Na14Cd2O9 [P-3, #147], hole transport; r²SCAN with spin–orbit coupling (remark: The holes are so heavy that they may hop rather than move in bands, which the calculation assumes); Seebeck coefficient S at T = 600 K and doping concentration 1e+18 cm⁻³: 916 μV/K; Seebeck coefficient S at T = 600 K and doping concentration 1e+19 cm⁻³: 718 μV/K; Seebeck coefficient S at T = 600 K and doping concentration 1e+20 cm⁻³: 520 μV/K; Seebeck coefficient S at T = 600 K and doping concentration 1e+21 cm⁻³: 322 μV/K
Cs3Bi [Fm-3m, #225], hole transport; HSE06 with spin–orbit coupling; Seebeck coefficient S at T = 600 K and doping concentration 1e+18 cm⁻³: 523 μV/K; Seebeck coefficient S at T = 600 K and doping concentration 1e+19 cm⁻³: 438 μV/K; Seebeck coefficient S at T = 600 K and doping concentration 1e+20 cm⁻³: 247 μV/K; Seebeck coefficient S at T = 600 K and doping concentration 1e+21 cm⁻³: 88 μV/K
Mg3SeS2 [Immm], holes; HSE06 with spin–orbit coupling; Seebeck coefficient S at T = 600 K and doping concentration 1e+18 cm⁻³: 655 μV/K; Seebeck coefficient S at T = 600 K and doping concentration 1e+19 cm⁻³: 456 μV/K; Seebeck coefficient S at T = 600 K and doping concentration 1e+20 cm⁻³: 261 μV/K; Seebeck coefficient S at T = 600 K and doping concentration 1e+21 cm⁻³: 98 μV/K
Cu2HgSnTe2Se2 [C2], electrons; r²SCAN with spin–orbit coupling (remark: The undoped crystal's own electrons and holes change the coefficient by 10 μV/K or more up to 10¹⁹ per cm³ at 300 K, up to 10¹⁹ at 600 K and up to 10²⁰ at 900 K, and the second set's often at heavier doping and lower temperature too. Those values hang on the overlap, and on giving electrons and holes the same relaxation time. r2SCAN can close a real gap. HSE06 gives these bands a gap of 0.27 eV); Seebeck coefficient S at T = 600 K and doping concentration 1e+18 cm⁻³: -71 μV/K; Seebeck coefficient S at T = 600 K and doping concentration 1e+19 cm⁻³: -86 μV/K; Seebeck coefficient S at T = 600 K and doping concentration 1e+20 cm⁻³: -95 μV/K
Pb2OF2 [P42/nmc], holes; r²SCAN with spin–orbit coupling; Seebeck coefficient S at T = 600 K and doping concentration 1e+18 cm⁻³: 813 μV/K; Seebeck coefficient S at T = 600 K and doping concentration 1e+19 cm⁻³: 615 μV/K; Seebeck coefficient S at T = 600 K and doping concentration 1e+20 cm⁻³: 417 μV/K; Seebeck coefficient S at T = 600 K and doping concentration 1e+21 cm⁻³: 221 μV/K
Nd2BiN [P4/nmm, #129], hole transport; r²SCAN with spin–orbit coupling (remark: The undoped crystal's own electrons and holes change the coefficient by 10 μV/K or more up to 10²⁰ per cm³ at 300 K, up to 10²¹ at 600 K and up to 10²¹ at 900 K, and the second set's often at heavier doping and lower temperature too. Those values, of which some even have their sign reversed, hang on the overlap, and on giving electrons and holes the same relaxation time. r2SCAN can close a real gap. In the DFT code and without spin-orbit coupling, HSE06 gives these bands no gap); Seebeck coefficient S at T = 600 K and doping concentration 1e+18 cm⁻³: 3 μV/K; Seebeck coefficient S at T = 600 K and doping concentration 1e+19 cm⁻³: 4 μV/K; Seebeck coefficient S at T = 600 K and doping concentration 1e+20 cm⁻³: 13 μV/K; Seebeck coefficient S at T = 600 K and doping concentration 1e+21 cm⁻³: 48 μV/K
Sn(PF6)F [P1, #1], n-type carriers; r²SCAN with spin–orbit coupling; Seebeck coefficient S at T = 600 K and doping concentration 1e+18 cm⁻³: -665 μV/K; Seebeck coefficient S at T = 600 K and doping concentration 1e+19 cm⁻³: -467 μV/K; Seebeck coefficient S at T = 600 K and doping concentration 1e+20 cm⁻³: -274 μV/K; Seebeck coefficient S at T = 600 K and doping concentration 1e+21 cm⁻³: -109 μV/K
SrCuSbOSe2 [P2_1/m, #11], hole transport; r²SCAN with spin–orbit coupling (remark: The undoped crystal's own electrons and holes change the coefficient by 10 μV/K or more up to 10¹⁸ per cm³ at 900 K, and the second set's often at heavier doping and lower temperature too. Those values hang on the gap, and on giving electrons and holes the same relaxation time. r2SCAN usually makes a gap too narrow. HSE06 gives these bands a gap of 1.78 eV); Seebeck coefficient S at T = 600 K and doping concentration 1e+18 cm⁻³: 769 μV/K; Seebeck coefficient S at T = 600 K and doping concentration 1e+19 cm⁻³: 571 μV/K; Seebeck coefficient S at T = 600 K and doping concentration 1e+20 cm⁻³: 373 μV/K; Seebeck coefficient S at T = 600 K and doping concentration 1e+21 cm⁻³: 178 μV/K
Bi3SbS6 [P2_1/m, #11], n-type carriers; HSE06 with spin–orbit coupling; Seebeck coefficient S at T = 600 K and doping concentration 1e+18 cm⁻³: -536 μV/K; Seebeck coefficient S at T = 600 K and doping concentration 1e+19 cm⁻³: -339 μV/K; Seebeck coefficient S at T = 600 K and doping concentration 1e+20 cm⁻³: -152 μV/K; Seebeck coefficient S at T = 600 K and doping concentration 1e+21 cm⁻³: -47 μV/K
Sr3Ge2N2 [P21/m], holes; r²SCAN with spin–orbit coupling (remark: The undoped crystal's own electrons and holes change the coefficient by 10 μV/K or more up to 10²¹ per cm³ at 300 K, up to 10²¹ at 600 K and up to 10²¹ at 900 K, and the second set's often at heavier doping and lower temperature too. Those values, of which some even have their sign reversed, hang on the overlap, and on giving electrons and holes the same relaxation time. r2SCAN can close a real gap. HSE06 gives these bands no gap); Seebeck coefficient S at T = 600 K and doping concentration 1e+18 cm⁻³: -7 μV/K; Seebeck coefficient S at T = 600 K and doping concentration 1e+19 cm⁻³: -7 μV/K; Seebeck coefficient S at T = 600 K and doping concentration 1e+20 cm⁻³: -7 μV/K; Seebeck coefficient S at T = 600 K and doping concentration 1e+21 cm⁻³: -12 μV/K
defect chalcopyrite CdGa2Se4, hole transport; r²SCAN with spin–orbit coupling; Seebeck coefficient S at T = 600 K and doping concentration 1e+18 cm⁻³: 663 μV/K; Seebeck coefficient S at T = 600 K and doping concentration 1e+19 cm⁻³: 466 μV/K; Seebeck coefficient S at T = 600 K and doping concentration 1e+20 cm⁻³: 280 μV/K; Seebeck coefficient S at T = 600 K and doping concentration 1e+21 cm⁻³: 124 μV/K
Pb3Zn3(TeO6)(PO4)2 [P321], electrons; HSE06 with spin–orbit coupling; Seebeck coefficient S at T = 600 K and doping concentration 1e+18 cm⁻³: -508 μV/K; Seebeck coefficient S at T = 600 K and doping concentration 1e+19 cm⁻³: -312 μV/K; Seebeck coefficient S at T = 600 K and doping concentration 1e+20 cm⁻³: -135 μV/K
CsK2Ho(PO4)2 [P-3m1], electrons; HSE06 hybrid DFT; Seebeck coefficient S at T = 600 K and doping concentration 1e+18 cm⁻³: -483 μV/K; Seebeck coefficient S at T = 600 K and doping concentration 1e+19 cm⁻³: -288 μV/K; Seebeck coefficient S at T = 600 K and doping concentration 1e+20 cm⁻³: -119 μV/K
SrTi(AsO4)2 [C2/m], holes; HSE06 with spin–orbit coupling; Seebeck coefficient S at T = 600 K and doping concentration 1e+18 cm⁻³: 772 μV/K; Seebeck coefficient S at T = 600 K and doping concentration 1e+19 cm⁻³: 573 μV/K; Seebeck coefficient S at T = 600 K and doping concentration 1e+20 cm⁻³: 375 μV/K; Seebeck coefficient S at T = 600 K and doping concentration 1e+21 cm⁻³: 180 μV/K
Hg2Cd2ZnTe5 [I-4m2, #119], hole transport; r²SCAN with spin–orbit coupling (remark: The undoped crystal's own electrons and holes change the coefficient by 10 μV/K or more up to 10¹⁹ per cm³ at 600 K and up to 10¹⁹ at 900 K, and the second set's often at heavier doping and lower temperature too. Those values, of which some even have their sign reversed, hang on the gap, and on giving electrons and holes the same relaxation time. r2SCAN usually makes a gap too narrow. HSE06 gives these bands a gap of 0.60 eV); Seebeck coefficient S at T = 600 K and doping concentration 1e+18 cm⁻³: 40 μV/K; Seebeck coefficient S at T = 600 K and doping concentration 1e+19 cm⁻³: 323 μV/K; Seebeck coefficient S at T = 600 K and doping concentration 1e+20 cm⁻³: 161 μV/K; Seebeck coefficient S at T = 600 K and doping concentration 1e+21 cm⁻³: 56 μV/K
LaTaO4 [Pbca, #61], n-type carriers; r²SCAN with spin–orbit coupling; Seebeck coefficient S at T = 600 K and doping concentration 1e+18 cm⁻³: -608 μV/K; Seebeck coefficient S at T = 600 K and doping concentration 1e+19 cm⁻³: -410 μV/K; Seebeck coefficient S at T = 600 K and doping concentration 1e+20 cm⁻³: -212 μV/K; Seebeck coefficient S at T = 600 K and doping concentration 1e+21 cm⁻³: -44 μV/K